Computed values

CsO₅Sc₃ (P6̄m2); r2SCAN; total magnetic moment per atom: 0.00 μ_B/atom